Simulation summary

crystal & case & functional & remark & removal energy (at the easiest site found, with any ligands taken from the surface) [eV] \\
\hline
Cl/Si$_{0.5}$Ge$_{0.5}$(100)-(2×1) (one Cl per dimer atom) + 6.5 O(ads) per nm² & removal of one surface atom as SiO(g), cell area 1.23 nm² & RPBE//r²SCAN+rVV10 & not checked against measurements; a rebuilt layer, which a real surface needn't reach; an upper bound; one random arrangement of the alloy & 3.00 \\